DFT results

Q: What does r²SCAN give for SrPtSn2Si in #107?
A: The D(E_F) is 0.27 per eV per atom.

Q: What does r²SCAN give for Cu4Zn3 in #148?
A: The D(E_F) is 0.25 per eV per atom.

Q: What does r²SCAN give for BaGa2Al2 in #139?
A: The D(E_F) is 0.29 per eV per atom.

Q: What does r²SCAN give for Y3S4 in #12?
A: The D(E_F) is 0.26 per eV per atom.

Q: What does r²SCAN give for TaVW2 in #225?
A: The D(E_F) is 0.81 per eV per atom.

Q: What does r²SCAN give for La2Ni7Ga12 in #174?
A: The D(E_F) is 0.27 per eV per atom.

Task: estimate the r²SCAN result for Ca2Rh4AgSb3 in #115.
Answer: D(E_F) 0.56 per eV per atom

Task: estimate the r²SCAN result for MoCr2MnB4 in Pmm2.
Answer: D(E_F) 0.49 per eV per atom